DFT results

Q: What does r2SCAN+rVV10 give for an O atom (in C2H2F3O2; bonded to H and C) of reacted CF3COOH (turned into C2H2F3O2 (with H from the slab, on Si)) on H-terminated Si0.5Ge0.5(100)-(2×1) (one H per dimer atom) (at a coverage of 0.82/nm²) (remark: one random arrangement of the alloy; other products may be lower)?
A: The O–H bond length is 0.97 Å, the O–C bond length is 1.39 Å and the vertical offset Δz from the highest non-H atom of the pre-adsorption surface is 1.4 Å.

Task: estimate the r2SCAN+rVV10 result for a surface O atom (bonded to H and Al, and to Si of the adsorbate; donating an H bond to O; 0.3 Å above the adsorbate-free surface's top heavy atom) beside intact adsorbed SiF4 on hydroxylated α-Al2O3(0001), with 15.3 bridging OH per nm² (coverage 0.73 per nm²) (remark: a bond of the surface opens).
Answer: O–H bond length 1.01 Å, O–Al bond length 1.98 Å, d(O–Si_ads) 1.72 Å and hydrogen-bond distance from the donated H to the O acceptor 1.69 Å

Q: What does r2SCAN+rVV10 give for a surface O atom (bonded to H and Si, and to Mg of the adsorbate; 0.4 Å below the adsorbate-free surface's top heavy atom) beside the adsorbed product of the step O-H* + O-Mg(C5H5)* → (O)2Mg* + CpH (earlier: MgCp2 binds at O-H and loses Cp as CpH) on OH-terminated amorphous SiO2 (4.1 OH nm⁻²) (at a coverage of 0.69/nm²) (remark: one small patch, and a learned potential made the glass; the surface is metastable, as it has a lower form; the product may have lower forms)?
A: The O–H bond length is 0.96 Å, the O–Si bond length is 1.69 Å and the d(O–Mg_ads) is 2.17 Å.

Q: What does r2SCAN+rVV10 give for an O atom (bonded to H and C) of intact adsorbed EtCOOH on clean Ir(111) (at a coverage of 0.98/nm²)?
A: The O–H bond length is 1.00 Å, the O–C bond length is 1.30 Å and the vertical offset Δz from the highest non-H atom of the pre-adsorption surface is 3.0 Å.

Q: What does r2SCAN+rVV10 give for a surface O atom (bonded to H and Hf, and to W of the adsorbate; donating an H bond to O; 0.1 Å above the adsorbate-free surface's top heavy atom) beside intact adsorbed WF6 on hydroxylated monoclinic HfO2(-111), with 2.3 terminal OH and 2.3 bridging OH per nm² (coverage 0.76 per nm²)?
A: The O–H bond length is 0.98 Å, the O–Hf bond length is 2.29 Å, the d(O–W_ads) is 1.95 Å and the hydrogen-bond distance from the donated H to the O acceptor is 1.82 Å.

Q: What does r2SCAN+rVV10 give for a surface O atom (bonded to H and Si, and to Al of the adsorbate; donating an H bond to O; 0.1 Å below the adsorbate-free surface's top heavy atom) beside intact adsorbed AlCl3 on (2×1)-reconstructed Si(100) surface with one Si–OH and one Si–H per dimer, all Si–OH on the same side of the row (at a coverage of 0.85/nm²)?
A: The O–H bond length is 0.99 Å, the O–Si bond length is 1.75 Å, the d(O–Al_ads) is 1.84 Å and the hydrogen-bond distance from the donated H to the O acceptor is 1.78 Å.

Q: What does r2SCAN+rVV10 give for a surface O atom (bonded to H and 3 Zn; donating an H bond to O; 1.6 Å below the surface's top heavy atom; one of 4 alike) of hydroxylated wurtzite ZnO(10-10), with 3.0 terminal OH, 3.0 bridging OH and 3.0 H2O per nm²?
A: The O–H bond length is 0.99 Å, the minimum bond distance r_min(O–Zn) is 2.01 Å, the largest bonded O–Zn distance is 2.04 Å and the hydrogen-bond distance from the donated H to the O acceptor is 1.77 Å.

Task: estimate the r2SCAN+rVV10 result for a surface O atom (bonded to H and Zn, and to Al of the adsorbate; donating an H bond to O; 1.3 Å below the adsorbate-free surface's top heavy atom) beside reacted AlMe3 (split into C2H6Al (on O) and CH3 (on Ga)) on OH-terminated amorphous InGaZnO4 (6.9 OH nm⁻²) (at a coverage of 0.86/nm²) (remark: one small patch, and a learned potential made the glass; the surface is metastable, as it has a lower form; other products may be lower).
Answer: O–H bond length 0.97 Å, O–Zn bond length 2.21 Å, d(O–Al_ads) 1.78 Å and hydrogen-bond distance from the donated H to the O acceptor 2.01 Å

Task: estimate the r2SCAN+rVV10 result for an O atom (bonded to H and C) of intact adsorbed EtCOOH on clean Ru(0001) (at a coverage of 0.99/nm²).
Answer: O–H bond length 1.00 Å, O–C bond length 1.31 Å and vertical offset Δz from the highest non-H atom of the pre-adsorption surface 3.1 Å

Task: estimate the r2SCAN+rVV10 result for an O atom (bonded to H and C; donating an H bond to N) of intact adsorbed acetic acid on bare, unpassivated (10-10) GaN (at a coverage of 1.01/nm²) (remark: at best metastable, as a reacted form is lower).
Answer: O–H bond length 0.98 Å, O–C bond length 1.40 Å, hydrogen-bond distance from the donated H to the N acceptor 1.91 Å and vertical offset Δz from the highest non-H atom of the pre-adsorption surface 1.9 Å

Task: estimate the r2SCAN+rVV10 result for an O atom (bonded to H and C) of gaseous trifluoroacetic acid (CF3COOH) (isolated gas-phase molecule).
Answer: O–H bond length 0.97 Å and O–C bond length 1.34 Å

Task: estimate the r2SCAN+rVV10 result for an O atom (in C2H7NOZr; bonded to H and Zr) of the adsorbed product of the step (O)2Zr(NMe2)2* + H2O → (O)2Zr(NMe2)(OH)* + HNMe2 (earlier: Zr(NMe2)4 binds at O-H and loses NMe2 as HNMe2, then the grafted group loses NMe2 as HNMe2 to another O-H) on hydroxylated (-111) surface of monoclinic ZrO2 with 4.5 bridging OH groups per nm² (at a coverage of 0.75/nm²) (remark: the product may have lower forms).
Answer: O–H bond length 0.96 Å, O–Zr bond length 1.96 Å and vertical offset Δz from the highest non-H atom of the pre-adsorption surface 2.8 Å